| Crystal | Space group | Case | Theory | Remark | Result |
|---|---|---|---|---|---|
| reaction RuHCl(g) → RuCl(g) + H(g) | - | - | B2GP-PLYP-D3(BJ)//ωB97X-D3(BJ) | not checked against measurements; a ground state's spin is unsure | bond dissociation energy at 0 K 2.29 eV |
| (100) facet of HfF4 | - | ligand transfer F* + Si(CH3)4 → CH3* + SiF(CH3)3, which hands CH3 to a top Hf atom (originally bonded to 6 F), 1.52 nm² surface cell | transition-state theory on ωB97M-V//r2SCAN+rVV10 | r2SCAN+rVV10 missed its lab check on barriers | log10 of the unimolecular rate constant in s⁻¹ at 150 °C, adsorbed state to transition state -4.4; log10 of the unimolecular rate constant in s⁻¹ at 250 °C, adsorbed state to transition state -1.3; log10 of the unimolecular rate constant in s⁻¹ at 350 °C, adsorbed state to transition state 0.8 |
| Mg-Mo co-doped wurtzite AlN with 6.25% Mg and 2.08% Mo on the cation sites | - | unstressed, disorder represented by a single Al44Mg3MoN48 quasirandom cell | r2SCAN+rVV10 | - | √(C33^D/ρ) 10.52 km/s |
| HfO2 on InGaZnO4 (both amorphous) | - | Zn atom (bonded to 4 O at 1.93 to 2.19 Å; 0.1 Å into the amorphous HfO2 from the interface) in a stack | HSE06 ΔSCF | atoms' shifts narrowly missed their lab check; one small model of the interface; the band offset between the layers probably has the wrong sign | Zn 2p CLS vs. mean BE inside a-InGaZnO4 -0.69 eV |
| amorphous In-Ga-Zn oxide (In:Ga:Zn = 1:1:2) | - | Zn atom (bonded to 3 O; to 4 O without the defect; 2.91 Å from the defect) at an O vacancy holding two H (charge +2; as one H on metal and a hydroxyl; the missing O was bonded to 2 In and 2 Zn; nearest metals Zn at 1.8 Å, In at 2.1 Å, In at 2.4 Å, Zn at 3.0 Å and Ga at 3.4 Å) | r2SCAN meta-GGA | not checked against measurements; a learned potential made the glass; without the cell's charged background, about 0.2 eV higher per unit of positive charge; with the core hole its sign may differ | initial-state Zn 1s core-level shift (CLS) from the mean Zn binding energy in the defect-free film 0.21 eV; Zn 1s BE shift (initial state only, same atom, defective minus pristine) 0.81 eV |
| CF2 adsorbed on fluorinated monoclinic HfO2(001), with 7.6 bridging F per nm² | - | coverage 0.95 per nm², reacted: split into CF (on Hf and O) and F (on Hf), 1 C-F bond opened | HSE06-D3//r2SCAN+rVV10 | not checked against measurements; one of several forms of this termination; the surface is metastable, as it has a lower form; other products may be lower | energy of reactive adsorption from the gas phase, negative for exothermic adsorption -2.75 eV |
| bare, unpassivated (001) surface of the C54 polymorph of TiSi2 | - | surface Ti atom (bonded to 8 Si, and to Cl of the adsorbate; level with the adsorbate-free surface's top heavy atom; one of 2 alike) beside reacted TiCl4 (split into Cl3Ti (on Si and Ti) and Cl (on Ti)), adsorption density 0.64 nm⁻² | RPBE ΔSCF on r2SCAN+rVV10 geometries | its lab check passed, but had no case like this; the thin slab distorts; the surface is metastable, as it has a lower form; other products may be lower | Ti 2p3/2 BE shift from the substrate signal 0.66 eV |
| reaction Ru(dmpd)2* → Ru(CH3C(CH)CHC(CH2)CH3)(dmpd)* + H* on Ru(10-15) | - | dmpd: 2,4-dimethylpentadienyl | harmonic transition-state theory on rev-vdW-DF2 | this method missed its lab check on barriers | log10(k1/s⁻¹), forward step, T = 200 °C 13.0; log10(k1/s⁻¹), forward step, T = 300 °C 13.1; log10(k1/s⁻¹), forward step, T = 400 °C 13.1; log10(k_rev/s⁻¹) at 300 °C, per site at unit coverages -1.1; log10 of the reactive sticking coefficient at 300 °C 0.0 |
| amorphous InGaZnO4 | - | O atom (bonded to 1 In, 1 Ga and 2 Zn; 3.09 Å from the defect) at an O vacancy (charge 0; the missing O was bonded to 1 In, 1 Ga and 2 Zn; nearest metals Ga at 1.5 Å, Zn at 1.7 Å, In at 2.3 Å, Zn at 2.6 Å and Zn at 3.3 Å) | LAK on r2SCAN geometries | such values missed their lab check; a learned potential made the glass | C_Q(¹⁷O) 2.26 MHz |
| HCl adsorbed on fluorinated wurtzite ZnO(0001), with 5.6 bridging F per nm² | - | coverage 0.92 per nm², reacted: split into Cl (on Zn) and H (on O), 1 Cl-H bond opened | r2SCAN+rVV10 | not checked against measurements; the slab has an unscreened polarization field | energy of reactive adsorption from the gas phase, negative for exothermic adsorption -1.55 eV |
| *BF2 → *BF + *F over Mo(321) | - | - | optB88-vdW//rev-vdW-DF2 | the same calculation in rev-vdW-DF2 missed its lab check | barrier height from the adsorbed reactant to the transition state 0.14 eV |
| the aqueous cleavage of the Si-N bond of Si(NHSiH3)(NH2)2-NHSiH3 (a cluster model of silicon nitride) by HF with H3O⁺ | - | 3 further explicit waters, etchant at 1 mol/L, its parts already together, associative path | LC-ωPBE-D3(BJ)/SMD//B3LYP-D4 | this method missed its lab check | G(TS4) − G(separated reactants) at 25 °C (TS4 involving 2 H transfers) -57.8 kJ/mol; relative Gibbs energy of intermediate 4 (adduct, 25 °C, separated reactants taken as zero) -129.2 kJ/mol; free energy of TS5 (Si-N bond breaking) at 25 °C with respect to the separated reactants -88.7 kJ/mol; Gibbs free energy of the product complex relative to the separated reactants at 25 °C -131.2 kJ/mol |
| abstraction reaction SiH2I2 + H → SiH2I + HI in the gas phase | - | - | transition-state theory with Eckart tunneling on PBE0-D3(BJ)//ωB97X-D3(BJ) | - | log10 of the high-pressure-limit rate constant (cm³ molecule⁻¹ s⁻¹) at 100 °C -11.4; log10 of the high-pressure-limit rate constant (cm³ molecule⁻¹ s⁻¹) at 200 °C -11.2; log10 of the high-pressure-limit rate constant (cm³ molecule⁻¹ s⁻¹) at 300 °C -11.0; log10 of the high-pressure-limit rate constant (cm³ molecule⁻¹ s⁻¹) at 400 °C -10.8 |
| Ta4N5 | I4/m | geometry optimized at the r²SCAN level | r2SCAN+SOC | - | ⟨vF⟩ 8.99 ×10⁵ m/s |
| Zn-Hf co-doped wurtzite AlN with 8.33% Zn and 8.33% Hf on the cation sites | - | (0001) film, biaxial strain ε = -3%, one quasi-random cation arrangement in an Al40Zn4Hf4N48 cell | DFT-LDA | the same calculation in r2SCAN+rVV10 missed its lab check | ion-clamped dielectric constant perpendicular to c 4.93; electronic dielectric constant along [0001] 5.30 |
| gaseous Rh(N2) | - | name: (dinitrogen)rhodium | ωB97M-V//ωB97X-D3(BJ) | - | cation relaxation energy (E_relaxed − E_neutral geometry) -0.16 eV |